{"formula": "trigonal SnGe2SeTe2", "sg": "P3m1, no. 156", "case": "Sb_Ge (next to 6 Te), 1/8 substitution", "xc": "r2SCAN", "computed occupied-unoccupied gap [eV]": 0.000}
{"formula": "monoclinic Ga3Al2Sb5", "sg": "Cm, no. 8", "case": "neutral Va_Sb (site 4 of 5), supercell of 30 atoms", "xc": "vdW-DF-cx", "computed occupied-unoccupied gap [eV]": 0.000}
{"formula": "monoclinic Ga2PAs", "sg": "Pm, no. 6", "case": "neutral Va_P (site 2 of 3), supercell of 24 atoms", "xc": "r2SCAN+D3(BJ)-ATM", "computed occupied-unoccupied gap [eV]": 0.000}
{"formula": "orthorhombic In3AlNP3", "sg": "Amm2, no. 38", "xc": "HSE06", "remark": "doubtful: the step to a band edge, which was taken from another method's bands, may not hold here", "computed occupied-unoccupied gap [eV]": 0.000}
{"formula": "Sn2Ge3Si3", "sg": "Cm", "case": "As substituting for Si (next to 2 Ge, 1 Si and 1 Sn), 16.7% As", "xc": "revPBE", "computed occupied-unoccupied gap [eV]": 0.000}
{"formula": "orthorhombic NbCo2SbS2", "sg": "Pmn2_1, no. 31", "case": "neutral Va_Sb, supercell of 24 atoms", "xc": "PBE", "computed occupied-unoccupied gap [eV]": 0.000}
{"formula": "In3Al2As5", "sg": "R3m", "case": "Hg substituting for In (site 2 of 3), 1 in 12", "xc": "HSE06", "computed occupied-unoccupied gap [eV]": 0.000}
{"formula": "CdHgSTe", "sg": "R3m", "case": "Al substituting for Cd, 1 in 7", "xc": "LDA", "computed occupied-unoccupied gap [eV]": 0.000}